Calculated properties

(001) BiTeTi3 surface in P4/nmm by r2SCAN meta-GGA → work function 4.17 eV
Li3Ni4Ga2 in P-3m1, (0001) surface, no spin by r2SCAN meta-GGA → work function 2.62 eV